Computed values

DFT (PBEsol) run on KLiTa2O6 (space group R32), at 3 GPa finished: volume change = -2.141 %
DFT (PBEsol) run on wurtzite ZnO finished: directionally averaged hole effective mass (harmonic mean) = 0.399 mₑ [experiment: hole mass = 0.59 m_e (wurtzite)]
DFT (PBE) run on Al3CuCo2W2 (space group Pmmm, #47), +0.75% biaxial strain in the (100) plane finished: cell volume per atom = 14 Å3/atom
PBEsol+U run on GaIn2Cu3O6 (space group P-3m1, #164) finished: electron band mass = 0.39 mₑ
DFT (PBE) run on Zn2Cd3S5 (space group R3m, #160), +1% uniaxial strain along [11-20] finished: electron band mass = 0.14 mₑ
revTPSS run on Ti3NbO8 (space group C2/m, #12) finished: magnetic moment = 0.1 μ_B/atom
r2SCAN meta-GGA run on Nb2CaBaO6 (space group P4/mmm, #123) (remark: doubtful: it includes the strain energy of another functional's geometry) finished: E_form = -3.1 eV per atom
PET-OMat-S (machine-learned potential) run on wurtzite InSb finished: E_form = -0.1 eV per atom [experiment: InSb (zincblende, F-43m): formation enthalpy = -30.5 kJ/mol, or -0.158 eV/atom (300 K)]
PW91 run on NaHZnSiO4 (space group P212121, #19), +2.25% biaxial strain in the (100) plane, other dimensions held finished: computed band gap = 3.5 eV
DFT (PBE) run on Cd2MgS3 (space group P3m1, #156) finished: cell volume per atom = 25 Å3/atom
r2SCAN meta-GGA run on TiHfPb2O6 (space group Fm-3m, #225), +2.25% biaxial strain in the (001) plane finished: cell volume per atom = 13 Å3/atom
DFT (PBEsol) run on TlNaSb2Se4 (space group C2/m, #12), +2% uniaxial strain along [001] (remark: without LO-TO splitting) finished: top zone-centre optical mode = 176 cm-1
HSE06@PBE run on InGaAlSb3 (space group Imm2) finished: computed band gap = 0.9 eV
PBE+SOC run on TaSiC2 (space group P63mc, #186) finished: computed band gap = 0.0 eV
r2SCAN meta-GGA run on h-BN finished: computed band gap = 4.1 eV [experiment: band gap = 6.4 eV (hexagonal, approximate)]
DFT (PBEsol) run on Ta2SnMnO8 (space group C2/m, #12), spins ferromagnetic finished: cell volume per atom = 14 Å3/atom
DFT (PBE) run on baddeleyite-type TiO2 finished: electron band mass = 1.89 mₑ [experiment: TiO2 (anatase, I41/amd): electron mass = 1 m_e (smallest effective mass, slightly oxygen-deficient)]
DFT (PBEsol) run on Cu2O (space group Pn-3m), -1.5% uniaxial strain along [111] finished: lattice parameter along the a axis = 4.248 angstrom, crystal density = 6.200 g/cm3, mean nearest-neighbor separation = 1.839 angstrom, shortest Cu–neighbor distance in the first coordination shell = 1.839 angstrom, longest Cu bond length in the first coordination shell = 1.840 angstrom, mean lateral strain ε_lat = 0.724 % [experiment: unstrained Cu2O (cubic, Pn-3m): a = 4.26 Å, density = 6 g/cm³ (298 K)]
HSE06@PBE run on wurtzite SiC, started as wurtzite finished: computed band gap = 3.2 eV [experiment: band gap = 3.2 eV (2H)]
r2SCAN meta-GGA run on TaBiBa2O6 (space group P4/mmm, #123), at 7.5 GPa (remark: doubtful) finished: DOS within ~0.2 eV of E_F = 0.101 states/eV per atom
DFT (PBEsol) run on AgCoYB2 (space group I-4m2, #119) finished: DOS within ~0.2 eV of E_F = 0.711 states/eV per atom, spin polarization P close to the Fermi level = -4.95 %, largest single-site spin moment (m_max) = 0.409 μB
DFT (PBEsol) run on CsRb3H4 (space group Pm-3m), +0.75% uniaxial strain along [110] finished: crystal density = 2.964 g/cm3, mean nearest-neighbor separation = 3.014 angstrom, shortest Rb–neighbor distance in the first coordination shell = 3.014 angstrom, longest Rb bond length in the first coordination shell = 3.023 angstrom, mean lateral strain ε_lat = -0.176 %
PBE+U run on Gd2Li2Si3 (space group Cmcm, #63) finished: lattice parameter along the a axis = 4.306 angstrom, cell length b = 18.20 angstrom, lattice constant c = 6.737 angstrom
MS2 run on Zr2SrPbO6 (space group Cmmm, #65) (remark: doubtful: it includes the strain energy of another functional's geometry) finished: E_form = -3.0 eV per atom